First-principles data

compound  space group  case  method  remark  energy of NH3's fragments side by side in r2SCAN [eV]
Sc2InTe  P63/mmc  (10-10) surface  r2SCAN  on (10−10), N next to Sc, H to In and Sc  -1.05
HfMn2 (10-10) surface  No. 194  -  r2SCAN  on the Mn side of (10−10), next to Hf and Mn  -2.39
Ba2MnZn2As2O2 (105) surface  No. 139  -  r2SCAN  on (105), N next to Ba and Mn, H to O  -1.12
PrCuGe2 (131) surface  No. 63  -  r2SCAN  on (131), N next to Cu and Pr, H to Ge  -0.29
Ni2Se (010) surface  No. 63  -  r2SCAN  on (010), next to Se  2.95